Calculated properties

formula; system; functional; remark; closest Zn···Zn contact within the cluster [Å]; d_min(O_surf) [Å]; net Bader charge of the cluster [e]; sum of the Hirshfeld spin moments of the cluster atoms [μ_B]; E_adh (vs. isolated cluster at its as-adsorbed geometry, positive if bound) [eV]
a 5-atom Zn cluster on bare monoclinic HfO2(-111); lowest flat-lying form; r2SCAN+rVV10; the flat form isn't level; 2.40; 1.99; 0.53; 0.0; 3.56